DFT results

formula; space group; case; method; computed direct band gap [eV]
Mo1 S1 Se1 Te2 W1; No. 156; +1% biaxial strain in the (0001) plane; HSE06; 1.130
GeSi3; P-4m2; -; GW (G₀W₀@PBE); 1.155